DFT results

r2SCAN + defect scattering theory gives Ta2Si (space group I4/mcm) (remark: not checked against measurements; this defect holds the excess only below a site fraction of about 4e-07 at 400 °C; spin-orbit coupling would change it) a residual resistivity per at.% excess Ta in the dilute limit, with Si vacancies as the compensating defect of 45.0 μΩ·cm.